Calculated properties

Task: estimate the ωB97M-V//ωB97X-D3(BJ) result for the gas-phase dissociative ionization e⁻ + PtCl2(tmeda) → PtCl(tmeda)⁺ + Cl + 2 e⁻ (tmeda: tetramethylethylenediamine) (remark: not checked against measurements).
Answer: thermochemical threshold energy at 0 K 9.97 eV